Relaxed structures from a DFT study of interstitial Ni at the P core of the perfect 60° dislocation in GaP (F-43m)

They can include metastable forms and reference structures, such as a clean host or a free molecule. Learned potentials proposed many of the starting structures, and made any amorphous part.

The defect in the dipole's cell (Ga288NiP288, charge +3), relaxed in r2SCAN:
577
Lattice="18.2202 -18.9769 -0.8794 21.7806 18.9769 0.4988 0 0 15.4207" pbc="T T T"
P 23.853 -0.409 -0.207
P 22.124 -3.556 0.017
Ga 17.649 -2.761 0.003
Ga 24.343 -2.752 0.02
Ga 22.287 -5.925 0.136
P 15.497 -3.608 0.08
P 19.838 -16.202 0.181
Ga 15.497 -15.422 0.232
Ga 22.119 -15.396 0.178
P 22.287 -13.027 0.214
Ga 24.557 -12.261 0.24
Ga 17.861 -12.246 0.235
P 17.905 -9.883 0.241
P 24.615 -9.868 0.221
Ga 20.121 -9.081 0.203
P 20.068 -6.714 0.15
P 26.877 -6.644 0.202
Ga 15.65 -5.967 0.201
P 29.164 -3.292 0.184
P 15.65 -13.064 0.291
Ga 13.541 -9.176 0.329
Ga 26.871 -9.066 0.267
P 13.5 -6.856 0.312
Ga 29.131 -5.754 0.264
Ga 11.281 -3.26 0.345
P 11.328 -9.902 0.468
Ga 31.617 -2.633 0.469
Ga 9.088 -6.15 0.567
P 11.059 -0.985 0.583
P 38.879 -0.415 0.627
P 6.869 -6.793 0.669
P 9.084 -3.847 0.664
P 32.243 -0.311 0.702
Ga 34.552 0.425 0.657
Ga 4.945 -2.746 0.797
P 35.055 2.759 0.795
Ga 33.116 6.761 0.911
P 5.445 -0.412 0.979
Ga 1.15 0.431 1.001
Ga 7.738 0.359 0.96
Ga 30.903 3.81 0.957
P 30.891 6.105 1.014
P 8.453 2.65 1.095
P 28.746 3.006 1.117
Ga 28.66 9.868 1.107
P 10.873 5.783 1.242
Ga 26.496 6.806 1.192
P 13.129 9.09 1.249
P 26.454 9.13 1.206
Ga 10.89 3.343 1.278
P 24.335 5.953 1.309
Ga 13.126 6.67 1.306
P 19.872 9.088 1.333
Ga 15.386 9.883 1.313
Ga 22.087 9.89 1.302
P 15.446 12.274 1.314
P 22.137 12.252 1.326
Ga 17.717 13.039 1.349
Ga 24.349 13.068 1.279
Ga 24.468 3.604 1.372
P 17.7 5.93 1.377
Ga 19.919 6.724 1.365
P 17.91 15.409 1.407
P 24.508 15.428 1.35
Ga 20.192 16.217 1.409
P 15.644 2.742 1.455
P 22.318 2.757 1.468
Ga 17.862 3.566 1.466
P 14.015 -0.479 1.72
P 20.537 -0.412 1.712
P 27.158 -0.337 1.714
Ga 16.155 0.41 1.685
Ga 22.708 0.412 1.684
Ga 20.961 -2.761 1.92
P 18.77 -3.565 1.953
P 25.574 -3.507 1.991
Ga 14.417 -2.836 2.005
Ga 27.83 -2.652 2.041
Ga 29.069 0.872 1.964
Ga 18.774 -15.397 2.115
Ga 21.184 -12.233 2.142
P 21.239 -9.863 2.135
Ga 23.479 -9.078 2.138
P 16.752 -6.738 2.134
P 23.446 -6.698 2.079
Ga 18.944 -5.928 2.072
Ga 25.684 -5.891 2.106
P 16.532 -16.231 2.15
P 18.946 -13.034 2.159
Ga 14.598 -12.253 2.232
P 27.993 -9.907 2.215
Ga 16.811 -9.095 2.174
P 30.263 -6.611 2.222
P 12.394 -3.917 2.233
P 14.62 -9.915 2.262
Ga 12.427 -6.212 2.286
Ga 10.219 -9.171 2.417
Ga 32.553 -5.881 2.356
P 32.709 -3.494 2.404
P 10.203 -6.86 2.466
Ga 35.054 -2.75 2.459
Ga 5.826 -5.981 2.617
Ga 8.081 -2.99 2.615
P 35.565 -0.413 2.576
Ga 37.848 0.404 2.562
P 5.888 -3.639 2.701
Ga 31.358 0.692 2.67
Ga 34.095 3.644 2.74
P 10.784 -0.852 2.8
P 34.172 5.972 2.821
P 8.61 -0.675 2.888
P 2.203 -0.39 2.918
Ga 4.488 0.433 2.939
P 31.895 2.964 2.857
P 4.996 2.767 2.983
Ga 7.339 3.501 3.02
Ga 29.8 6.832 2.964
P 29.767 9.142 3.016
Ga 27.65 3.765 3.066
P 7.455 5.889 3.055
P 27.605 6.075 3.105
Ga 9.737 6.645 3.142
Ga 25.373 9.911 3.149
Ga 23.232 6.744 3.241
P 16.52 9.093 3.25
P 23.182 9.098 3.223
Ga 12.006 9.934 3.155
P 25.4 12.253 3.191
P 12.18 2.683 3.281
P 25.572 2.808 3.307
Ga 14.449 3.537 3.346
P 14.31 5.912 3.257
P 21.041 5.932 3.298
Ga 16.554 6.716 3.292
Ga 18.761 9.878 3.262
P 18.822 12.248 3.274
Ga 21.061 13.049 3.264
P 21.257 15.413 3.326
Ga 23.499 16.247 3.301
P 19.015 2.761 3.419
Ga 21.203 3.574 3.383
Ga 12.737 0.395 3.498
Ga 19.418 0.414 3.62
Ga 25.985 0.484 3.598
P 17.249 -0.415 3.65
P 23.853 -0.408 3.652
P 22.125 -3.555 3.876
Ga 17.655 -2.762 3.87
Ga 24.344 -2.751 3.878
P 19.844 -16.201 4.034
Ga 22.127 -15.396 4.034
P 20.068 -6.712 4.008
Ga 22.288 -5.924 3.992
P 15.5 -3.602 3.956
P 29.164 -3.291 4.039
Ga 11.198 -3.028 4
Ga 15.494 -15.418 4.087
P 15.649 -13.061 4.15
P 22.291 -13.026 4.069
Ga 24.561 -12.261 4.096
Ga 17.86 -12.243 4.092
P 17.905 -9.88 4.099
P 24.617 -9.869 4.076
Ga 20.121 -9.079 4.06
Ga 26.872 -9.064 4.123
P 26.878 -6.643 4.058
Ga 15.651 -5.961 4.065
Ga 29.131 -5.754 4.12
Ga 13.54 -9.164 4.217
P 13.501 -6.842 4.229
P 11.328 -9.895 4.324
Ga 31.615 -2.633 4.324
Ga 9.115 -6.101 4.413
P 6.893 -6.76 4.522
P 9.089 -3.779 4.509
P 38.889 -0.415 4.478
Ga 34.546 0.426 4.51
P 32.24 -0.311 4.557
Ga 4.989 -2.74 4.671
P 35.054 2.76 4.65
P 5.584 -0.414 4.841
Ga 1.166 0.43 4.849
Ga 30.904 3.812 4.813
Ga 33.116 6.767 4.767
Ga 7.93 0.36 4.913
P 30.892 6.108 4.87
P 8.498 2.676 4.96
P 28.746 3.008 4.973
Ga 26.502 6.818 5.049
Ga 28.672 9.894 4.963
P 10.879 5.813 5.101
P 13.133 9.099 5.104
P 26.466 9.145 5.062
Ga 24.361 13.074 5.137
Ga 10.915 3.39 5.162
Ga 24.471 3.61 5.229
P 17.7 5.929 5.233
P 24.34 5.96 5.165
Ga 13.134 6.683 5.165
Ga 19.919 6.725 5.221
P 19.875 9.091 5.189
Ga 15.39 9.888 5.169
Ga 22.091 9.894 5.158
P 15.449 12.278 5.169
P 22.147 12.257 5.182
Ga 17.72 13.042 5.205
P 24.54 15.436 5.211
P 15.636 2.753 5.311
P 22.321 2.761 5.326
Ga 17.859 3.564 5.322
P 17.914 15.411 5.261
Ga 20.197 16.218 5.263
P 13.847 -0.475 5.462
Ga 16.027 0.404 5.494
Ga 22.715 0.416 5.547
P 20.546 -0.41 5.58
P 27.16 -0.336 5.57
P 18.77 -3.563 5.818
P 25.576 -3.506 5.847
Ga 14.348 -2.806 5.839
Ga 20.961 -2.76 5.78
Ga 29.069 0.875 5.821
P 23.448 -6.697 5.934
Ga 18.945 -5.926 5.931
Ga 27.831 -2.652 5.897
P 16.532 -16.232 6.001
Ga 18.772 -15.395 5.964
P 18.947 -13.032 6.011
Ga 21.184 -12.231 5.994
P 21.24 -9.861 5.988
Ga 16.813 -9.091 6.032
Ga 23.48 -9.077 5.992
P 16.752 -6.733 5.995
Ga 25.686 -5.89 5.963
P 12.227 -3.657 6.03
Ga 14.599 -12.254 6.094
P 14.624 -9.916 6.13
P 27.994 -9.902 6.073
P 30.264 -6.609 6.077
Ga 12.362 -6.004 6.113
Ga 32.553 -5.88 6.211
Ga 10.225 -9.144 6.266
P 10.197 -6.828 6.32
P 32.708 -3.493 6.258
Ga 35.052 -2.75 6.312
P 35.56 -0.413 6.425
Ga 37.84 0.405 6.404
Ga 5.845 -5.96 6.478
Ga 8.149 -2.945 6.516
Ga 31.359 0.693 6.527
P 5.943 -3.617 6.573
Ga 34.095 3.645 6.595
P 31.895 2.966 6.712
P 34.173 5.974 6.676
P 2.228 -0.39 6.757
Ga 4.529 0.424 6.775
P 5.007 2.765 6.834
Ga 29.804 6.845 6.818
P 8.797 -0.686 6.854
Ga 7.349 3.501 6.888
Ga 27.653 3.77 6.921
P 7.459 5.891 6.911
P 29.774 9.156 6.87
P 27.609 6.082 6.96
Ga 9.74 6.652 7.006
Ga 12.007 9.936 7.012
Ga 25.379 9.919 7.004
P 25.416 12.263 7.047
P 12.181 2.649 7.117
P 14.308 5.908 7.114
Ga 16.55 6.714 7.148
Ga 23.232 6.746 7.096
P 16.52 9.092 7.105
P 23.186 9.102 7.078
Ga 18.76 9.878 7.116
P 18.824 12.248 7.129
Ga 21.063 13.049 7.118
P 25.575 2.811 7.163
Ga 14.424 3.528 7.199
Ga 21.197 3.571 7.238
P 21.04 5.931 7.153
P 21.263 15.414 7.178
Ga 23.508 16.248 7.152
Ga 12.649 0.301 7.306
P 19.006 2.76 7.274
P 17.179 -0.41 7.468
P 23.858 -0.407 7.51
Ga 19.368 0.408 7.456
Ga 25.989 0.486 7.455
P 22.127 -3.555 7.732
Ga 17.616 -2.754 7.711
Ga 24.346 -2.75 7.734
Ga 22.29 -5.924 7.848
P 15.454 -3.585 7.792
P 19.841 -16.202 7.88
Ga 15.497 -15.424 7.941
Ga 22.123 -15.392 7.878
P 22.29 -13.024 7.919
Ga 24.56 -12.258 7.948
Ga 17.863 -12.244 7.946
P 24.617 -9.866 7.93
Ga 20.123 -9.08 7.915
P 20.071 -6.713 7.864
P 26.879 -6.643 7.915
Ga 15.632 -5.942 7.912
P 29.165 -3.291 7.895
P 15.653 -13.068 8.004
P 17.908 -9.882 7.953
Ga 13.519 -9.107 8.046
Ga 26.873 -9.064 7.982
P 13.458 -6.766 8.035
Ga 29.132 -5.754 7.976
Ga 11.192 -2.938 8.033
P 10.688 -0.669 7.994
P 11.325 -9.884 8.173
Ga 31.616 -2.633 8.18
Ga 9.099 -6.123 8.281
P 38.877 -0.416 8.317
P 6.881 -6.777 8.384
P 9.1 -3.829 8.398
P 32.243 -0.311 8.412
Ga 34.55 0.425 8.365
Ga 4.981 -2.74 8.528
P 35.055 2.759 8.504
Ga 33.117 6.776 8.618
P 5.528 -0.418 8.72
Ga 1.146 0.432 8.671
Ga 30.905 3.817 8.668
P 30.894 6.113 8.723
Ga 7.873 0.344 8.763
P 8.484 2.662 8.825
P 28.749 3.01 8.827
Ga 28.666 9.884 8.82
Ga 26.498 6.813 8.904
P 26.461 9.138 8.917
Ga 10.902 3.353 8.99
P 10.877 5.794 8.954
P 24.337 5.956 9.02
Ga 13.126 6.676 9.018
P 13.13 9.094 8.96
P 19.873 9.088 9.044
Ga 15.387 9.885 9.024
Ga 22.089 9.892 9.012
P 15.447 12.275 9.023
P 22.146 12.255 9.036
Ga 24.36 13.072 8.991
Ga 24.467 3.606 9.083
P 17.696 5.926 9.088
Ga 19.915 6.722 9.076
Ga 17.717 13.04 9.058
P 17.91 15.409 9.112
P 24.535 15.43 9.064
Ga 20.192 16.216 9.11
P 15.625 2.744 9.164
P 22.317 2.759 9.179
Ga 17.846 3.559 9.178
P 13.854 -0.484 9.328
P 20.523 -0.412 9.417
P 27.164 -0.335 9.425
Ga 16.019 0.393 9.363
Ga 22.698 0.412 9.393
Ga 20.948 -2.76 9.626
P 18.754 -3.561 9.656
P 25.577 -3.506 9.703
Ga 14.349 -2.799 9.713
Ga 29.073 0.876 9.676
Ga 18.775 -15.4 9.817
Ga 21.186 -12.234 9.849
P 21.242 -9.864 9.843
Ga 23.481 -9.078 9.848
P 16.743 -6.731 9.836
P 23.449 -6.698 9.789
Ga 18.937 -5.924 9.778
Ga 25.687 -5.89 9.818
Ga 27.833 -2.651 9.753
P 16.535 -16.237 9.855
P 18.949 -13.037 9.865
Ga 14.596 -12.243 9.934
P 27.993 -9.913 9.929
Ga 16.809 -9.088 9.88
P 30.263 -6.613 9.933
P 14.615 -9.901 9.953
Ga 12.367 -6.04 9.99
P 12.253 -3.712 9.955
Ga 10.224 -9.16 10.125
Ga 32.552 -5.883 10.066
P 32.708 -3.495 10.113
P 10.197 -6.853 10.179
Ga 35.053 -2.751 10.166
Ga 5.838 -5.965 10.335
P 35.565 -0.415 10.28
Ga 37.849 0.4 10.259
P 5.93 -3.623 10.432
Ga 8.139 -2.958 10.371
Ga 31.363 0.694 10.381
Ga 34.097 3.648 10.448
P 34.172 5.977 10.527
P 2.147 -0.39 10.597
Ga 4.404 0.441 10.586
P 31.897 2.967 10.566
P 4.982 2.765 10.682
Ga 7.33 3.508 10.735
Ga 29.802 6.838 10.673
P 29.771 9.147 10.726
P 8.725 -0.68 10.761
Ga 27.651 3.766 10.775
P 7.451 5.894 10.762
P 27.607 6.077 10.814
Ga 9.739 6.634 10.859
P 23.182 9.098 10.933
Ga 12.004 9.93 10.868
Ga 25.375 9.915 10.86
P 25.409 12.259 10.904
P 12.166 2.637 10.97
P 25.573 2.808 11.016
P 14.301 5.898 10.969
P 21.037 5.929 11.008
Ga 16.543 6.707 11.003
Ga 23.229 6.744 10.951
P 16.515 9.086 10.96
Ga 18.756 9.873 10.971
P 18.817 12.244 10.982
Ga 21.056 13.045 10.97
P 21.247 15.409 11.029
Ga 23.487 16.242 10.999
P 19.004 2.757 11.127
Ga 14.417 3.517 11.054
Ga 21.194 3.569 11.093
Ga 12.643 0.304 11.168
P 17.196 -0.418 11.324
Ga 19.377 0.406 11.312
Ga 25.984 0.483 11.305
P 23.852 -0.408 11.357
P 15.474 -3.598 11.646
P 22.122 -3.556 11.58
Ga 17.63 -2.76 11.567
Ga 24.341 -2.751 11.585
P 19.837 -16.203 11.74
Ga 22.117 -15.395 11.735
P 20.067 -6.713 11.712
Ga 22.286 -5.925 11.699
Ga 15.498 -15.423 11.792
P 15.651 -13.064 11.847
P 22.288 -13.026 11.777
Ga 24.557 -12.259 11.803
Ga 17.862 -12.246 11.798
P 17.905 -9.883 11.802
P 24.616 -9.867 11.786
Ga 20.121 -9.081 11.767
Ga 26.872 -9.067 11.834
P 26.879 -6.645 11.769
Ga 15.64 -5.954 11.766
Ga 29.132 -5.755 11.831
P 29.166 -3.292 11.75
Ga 13.531 -9.148 11.897
P 13.483 -6.821 11.882
Ga 11.175 -2.988 11.918
P 10.662 -0.689 11.898
P 11.327 -9.898 12.031
Ga 31.618 -2.633 12.035
Ga 9.098 -6.151 12.134
P 6.875 -6.789 12.239
P 38.871 -0.418 12.183
Ga 34.555 0.425 12.22
P 9.081 -3.86 12.251
P 32.246 -0.311 12.266
Ga 4.943 -2.755 12.373
P 35.056 2.76 12.358
P 5.35 -0.413 12.52
Ga 7.606 0.338 12.55
Ga 1.137 0.432 12.546
Ga 30.904 3.811 12.522
Ga 33.117 6.766 12.475
P 30.892 6.106 12.579
P 8.422 2.626 12.663
P 28.747 3.006 12.681
Ga 28.661 9.873 12.674
Ga 10.87 3.301 12.844
P 10.868 5.761 12.814
Ga 26.496 6.808 12.758
P 13.125 9.083 12.815
P 26.456 9.132 12.772
Ga 24.345 13.064 12.844
Ga 24.467 3.604 12.938
P 17.693 5.92 12.942
P 24.335 5.953 12.874
Ga 13.117 6.66 12.873
Ga 19.912 6.718 12.931
P 19.868 9.083 12.898
Ga 15.383 9.879 12.879
Ga 22.083 9.887 12.867
P 22.134 12.249 12.89
P 15.444 12.27 12.879
Ga 17.714 13.037 12.913
P 24.506 15.421 12.916
P 15.625 2.732 13.018
P 22.317 2.757 13.033
Ga 17.846 3.553 13.033
P 17.906 15.406 12.969
Ga 20.187 16.214 12.968
P 13.869 -0.506 13.205
Ga 16.038 0.382 13.214
Ga 22.706 0.412 13.247
P 20.536 -0.414 13.269
P 27.159 -0.337 13.278
P 18.767 -3.565 13.511
Ga 20.957 -2.762 13.481
Ga 29.071 0.871 13.528
P 23.445 -6.698 13.643
Ga 18.943 -5.928 13.633
P 25.574 -3.507 13.555
Ga 14.378 -2.821 13.568
Ga 27.83 -2.653 13.606
P 16.532 -16.231 13.712
Ga 18.774 -15.4 13.677
P 18.946 -13.036 13.721
Ga 21.184 -12.234 13.705
P 21.238 -9.864 13.698
Ga 16.813 -9.096 13.735
Ga 23.478 -9.078 13.703
P 16.751 -6.739 13.691
Ga 25.684 -5.891 13.672
Ga 14.601 -12.261 13.789
P 14.625 -9.925 13.808
P 27.992 -9.913 13.782
P 30.263 -6.614 13.788
Ga 12.386 -6.116 13.825
P 12.303 -3.796 13.77
Ga 32.552 -5.883 13.921
Ga 10.222 -9.174 13.983
P 10.196 -6.866 14.037
P 32.709 -3.495 13.969
Ga 35.054 -2.751 14.024
P 35.565 -0.414 14.139
Ni 10.504 -0.331 14.091
Ga 37.848 0.403 14.124
Ga 5.82 -5.985 14.184
Ga 8.098 -2.985 14.195
Ga 31.361 0.691 14.235
P 5.896 -3.648 14.277
Ga 34.096 3.642 14.304
P 8.456 -0.684 14.434
P 31.896 2.964 14.421
P 34.173 5.97 14.384
P 2.152 -0.391 14.475
Ga 4.414 0.441 14.483
P 4.979 2.766 14.544
Ga 29.8 6.831 14.528
Ga 7.325 3.504 14.579
Ga 27.65 3.763 14.63
P 7.448 5.891 14.619
P 29.768 9.139 14.58
P 27.605 6.073 14.669
Ga 9.735 6.635 14.707
Ga 12.004 9.93 14.721
Ga 25.369 9.907 14.714
P 12.173 2.587 14.848
P 14.3 5.893 14.823
Ga 23.228 6.74 14.806
P 16.514 9.084 14.815
P 23.177 9.094 14.788
Ga 18.755 9.872 14.826
P 18.815 12.243 14.839
P 25.394 12.247 14.757
Ga 21.053 13.044 14.827
P 25.572 2.806 14.871
Ga 14.422 3.511 14.908
Ga 21.198 3.569 14.947
P 21.037 5.928 14.862
Ga 16.544 6.705 14.856
P 21.242 15.408 14.888
Ga 23.479 16.242 14.858
P 19.009 2.756 14.981
P 17.22 -0.418 15.179
Ga 12.881 0.303 15.17
Ga 19.397 0.406 15.163
Ga 25.985 0.482 15.161
